First-principles data

r2SCAN+rVV10 run on HfTe2(0001) (P-3m1)/BeTe(111)B (F-43m) interface, coincidence cell 2 finished: shortest distance across = 2.43 Å, interface dipole = -0.782 eV
r2SCAN+rVV10 run on Pt(110) (Fm-3m)/La2O3(110) (Ia-3) interface finished: shortest distance across = 2.06 Å, interface dipole = 3.13 eV